r2SCAN predicts that P on Si's site next to interstitial O in α-quartz SiO2 in P3221 (charge -1) has a net atomic charge from Bader analysis for one O atom 0.8 Å from the center of the defect of -1.53 e, a mean Bader charge on 2 O atoms at 1.8 Å from the defect centre of -1.55 e, a net atomic charge from Bader analysis for one Si atom 2.1 Å from the center of the defect of 3.22 e, a net atomic charge from Bader analysis for one O atom 2.1 Å from the center of the defect of -1.57 e, a net atomic charge from Bader analysis for one O atom 2.2 Å from the center of the defect of -1.57 e and a net atomic charge from Bader analysis for one Si atom 2.9 Å from the center of the defect of 3.23 e.